DFT results

crystal; symmetry; system; functional; result; experiment
Mo2RuCuAl8; Pmm2; -; PET-OMAD-S (machine-learned potential); "Hill shear modulus 54.95 GPa; E_Hill 141.4 GPa; Voigt-Reuss-Hill Poisson ratio ν_VRH 0.286; longitudinal acoustic velocity (polycrystalline average) 6.374 km/s; vt (polycrystal) 3.487 km/s; elastic Debye temperature θD 445.7 K"; -
InGa2Sb3; P3m1; -; GGA-PBEsol; "Hill shear modulus 23.75 GPa; E_Hill 61.07 GPa; C11 81.03 GPa; C12 30.89 GPa; C13 29.17 GPa; C33 86.91 GPa"; -
CdNiS2; R3m; -; PET-OMat-S (machine-learned potential); "Hill shear modulus 10.84 GPa; E_Hill 30.81 GPa; C11 87.80 GPa; C12 54.69 GPa; C13 50.12 GPa; C33 105.8 GPa"; -
LuNbC2; R-3m; -; PET-OMat-S (machine-learned potential); "Hill shear modulus 152.0 GPa; E_Hill 366.7 GPa; C11 406.9 GPa; C12 99.49 GPa; C13 122.0 GPa; C33 371.2 GPa"; -
TaTiWC3; Imm2; -; MACE-MPA-0 (machine-learned potential); "Hill shear modulus 193.8 GPa; E_Hill 488.1 GPa; Voigt-Reuss-Hill Poisson ratio ν_VRH 0.260; longitudinal acoustic velocity (polycrystalline average) 7.125 km/s; vt (polycrystal) 4.060 km/s; elastic Debye temperature θD 612.3 K"; -
MgZnSn2O6; R3; -; rigid-ion Morse (force field); "Hill shear modulus 64.36 GPa; E_Hill 168.8 GPa; C11 288.3 GPa; C12 115.1 GPa; C13 81.45 GPa; C33 228.0 GPa"; -
Cd2ZnTe3; Cm; -; Stillinger-Weber (force field); "Hill shear modulus 20.58 GPa; E_Hill 53.78 GPa; Voigt-Reuss-Hill Poisson ratio ν_VRH 0.307; longitudinal acoustic velocity (polycrystalline average) 3.563 km/s; vt (polycrystal) 1.880 km/s; elastic Debye temperature θD 197.1 K"; -
TaSbO5; Cmmm; -; PET-OMAD-S (machine-learned potential); "Hill shear modulus 55.49 GPa; E_Hill 145.9 GPa; Voigt-Reuss-Hill Poisson ratio ν_VRH 0.315; longitudinal acoustic velocity (polycrystalline average) 6.481 km/s; vt (polycrystal) 3.369 km/s; elastic Debye temperature θD 423.9 K"; -
SnSSe; P3m1; on the lattice of GeSSe; rev-vdW-DF2; "Hill shear modulus 30.67 GPa; E_Hill 80.44 GPa; C11 179.3 GPa; C12 62.91 GPa; C13 36.12 GPa"; -
Ti4C3N; Pm-3m; -; PET-OMAD-S (machine-learned potential); "Hill shear modulus 167.4 GPa; E_Hill 414.1 GPa; C11 544.1 GPa; C12 121.6 GPa; C44 143.2 GPa; Voigt-Reuss-Hill Poisson ratio ν_VRH 0.237"; -
InAlS3; R-3; -; SevenNet-0 (machine-learned potential); "Hill shear modulus 16.50 GPa; E_Hill 45.97 GPa; C11 121.0 GPa; C12 71.21 GPa; C13 43.39 GPa; C33 98.56 GPa"; -
RhCuAl4; P4/mmm; -; PET-OMAD-S (machine-learned potential); "Hill shear modulus 51.42 GPa; E_Hill 133.6 GPa; C11 191.6 GPa; C12 39.26 GPa; C13 85.00 GPa; C33 212.3 GPa"; -
Al6PAs5; P3m1; -; SevenNet-l3i5 (machine-learned potential); "Hill shear modulus 32.63 GPa; E_Hill 84.48 GPa; C11 119.0 GPa; C12 47.52 GPa; C13 39.08 GPa; C33 126.9 GPa"; -
RuIrCuAg; P4mm; -; SevenNet-l3i5 (machine-learned potential); "Hill shear modulus 64.67 GPa; E_Hill 174.5 GPa; C11 324.5 GPa; C12 122.0 GPa; C13 157.6 GPa; C33 227.8 GPa"; -
zinc-blende CdS; F-43m; -; Stillinger-Weber (force field); "Hill shear modulus 41.66 GPa; E_Hill 101.8 GPa; C11 108.0 GPa; C12 37.56 GPa; C44 46.58 GPa; Voigt-Reuss-Hill Poisson ratio ν_VRH 0.222"; CdS (hexagonal, P63mc): shear modulus = 15 GPa (polycrystal, 293 K), Young's modulus = 42 GPa (polycrystal, 293 K), Poisson's ratio = 0.38 (293 K, polycrystal average from single-crystal data)
sodium thioarsenate; I-43m; cell parameters taken from Na3PS4; GGA-PBEsol; "Hill shear modulus 7.30 GPa; E_Hill 20.24 GPa; C11 54.23 GPa; C12 17.38 GPa; C44 3.48 GPa"; -
RuCo2NiSi8; R3m; -; MACE-MPA-0 (machine-learned potential); "Hill shear modulus 40.70 GPa; E_Hill 113.2 GPa; C11 230.4 GPa; C12 138.2 GPa; C13 138.5 GPa; C33 261.0 GPa"; -
In2Ga3BSb6; Pmm2; -; PET-OMat-S (machine-learned potential); "Hill shear modulus 25.54 GPa; E_Hill 64.45 GPa"; -
zincblende gallium antimonide; -; -; PET-OMat-S+D3(BJ) (machine-learned potential); "Hill shear modulus 30.41 GPa; E_Hill 75.56 GPa; C11 76.61 GPa; C12 35.00 GPa; C44 39.22 GPa; Voigt-Reuss-Hill Poisson ratio ν_VRH 0.242"; shear modulus = 34 GPa (polycrystal, 298 K), Young's modulus = 85 GPa (polycrystal, 298 K), C11 = 88.42 GPa (zincblende, 298 K), C12 = 40.37 GPa (zincblende, single crystal, 298 K), C44 = 43.3 GPa (cubic, 298 K), Poisson's ratio = 0.31 (zincblende)
NaLiNi2O4; P2/m; -; MACE-MPA-0 (machine-learned potential); "Hill shear modulus 66.26 GPa; E_Hill 165.0 GPa; Voigt-Reuss-Hill Poisson ratio ν_VRH 0.245; longitudinal acoustic velocity (polycrystalline average) 6.436 km/s; vt (polycrystal) 3.740 km/s; elastic Debye temperature θD 588.4 K"; -
In3P2As; Imm2; -; PET-OMAD-S+D3(BJ) (machine-learned potential); "Hill shear modulus 29.05 GPa; E_Hill 75.94 GPa; Voigt-Reuss-Hill Poisson ratio ν_VRH 0.307; Vickers hardness (empirical model) 4.387 GPa; longitudinal acoustic velocity (polycrystalline average) 4.473 km/s; vt (polycrystal) 2.360 km/s"; -
SrCaTiSnO6; P4mm; -; rigid-ion Morse (force field); "Hill shear modulus 96.17 GPa; E_Hill 241.1 GPa; C11 283.4 GPa; C12 101.2 GPa; C13 101.8 GPa; C33 290.3 GPa"; -
In3Ga3P4As2; Cm; -; PET-OMAD-S (machine-learned potential); "Hill shear modulus 33.06 GPa; E_Hill 84.84 GPa"; -
HfGe2Si3N8; C2; -; SevenNet-0 (machine-learned potential); "Hill shear modulus 76.58 GPa; E_Hill 198.2 GPa; Voigt-Reuss-Hill Poisson ratio ν_VRH 0.294; longitudinal acoustic velocity (polycrystalline average) 6.889 km/s; vt (polycrystal) 3.723 km/s; elastic Debye temperature θD 553.5 K"; -